First-principles data

tetragonal WSi2, W-site vanadium, doped with 20% vanadium | MS2 | density of states within about 0.4 eV of the Fermi level 0.223 states/eV per atom
cubic Ru3Sb (#221), (111) surface plane, 4.5 Å thick film | RPBE (remark: doubtful: it includes the strain energy of another functional's geometry) | surface energy 0.88 J/m²
orthorhombic Cd2Hg3SeTe4 (#44), (100) surface plane, 6.8 Å thick film | GGA-PBEsol | electron affinity 4.12 eV
monoclinic In3Al2GaP3As3 (#8), (010) surface plane, 12.3 Å thick film | PBE0@PBE | electron affinity 3.53 eV
rhombohedral InGaS2 (#160), 2D sheet, 1L | PET-OMAD-S+D3(BJ) (machine-learned potential) | formation energy -0.54 eV per atom
L12 Fe3Pd, (111) surface plane, 8.6 Å thick film | r²SCAN (remark: doubtful: it includes the strain energy of another functional's geometry) | surface energy 2.02 J/m²
diamond cubic Si, (111) surface plane, 12.6 Å thick hydrogen-passivated film | LAK | ionization potential 5.04 eV
trigonal TiMoN2 (#164) | rVV10 (remark: doubtful: it includes the strain energy of another functional's geometry) | formation energy -0.97 eV per atom
tetragonal Li2GaPTe (#123), (110) surface plane, 10.2 Å thick film | GGA-PBE | density of states within about 0.2 eV of the Fermi level 0.247 states/eV per atom
trigonal HgCdSTe (#156), (11-20) surface plane, 4.4 Å thick film | GGA-PBEsol | theoretical band gap 1.97 eV
hcp Ag (P63/mmc), (0001) surface, 14.4 Å film | r²SCAN (remark: doubtful: it includes the strain energy of another functional's geometry) | surface energy 0.90 J/m² [experiment: Ag (Fm-3m): mean surface energy = 1.14 J/m² (crystal-vapour)]
cubic TiCrCo4 (#216), neutral Co(Ti), 24-atom host supercell, chemical potentials taken from the elemental phases | GGA-PBE | formation energy 2.09 eV
2H-ZnSe, (11-20) surface plane, 6.0 Å thick film | HSE06@PBE | theoretical smallest direct gap 3.326 eV [experiment: bulk ZnSe (wurtzite, P63mc): band gap = 2.8 eV (300 K, direct)]
Ge2SiN4 (I-42d), neutral Li interstitial, 28-atom cell, from the pure elements | LAK (remark: doubtful: it includes the strain energy of another functional's geometry) | formation energy 3.74 eV
Zr2NbN3 (P-3m1), (10-10) surface, 5.5 Å film | GGA-PBEsol | work function 3.79 eV
Ge5SiN8 (Pm), neutral N vacancy (site 2 of 8), 28-atom cell, from the pure elements | DFT-LDA (remark: doubtful: it includes the strain energy of another functional's geometry) | formation energy 4.36 eV